Computed values

| Compound | Symmetry | Method | net magnetization [μB/atom] |
|---|---|---|---|
| B₂BrY | I4/mmm | DFT-PBE | 0.00 |